r2SCAN+rVV10 and r2SCAN gives SbS2 (C2/m) an effective longitudinal optical phonon frequency of 21 meV.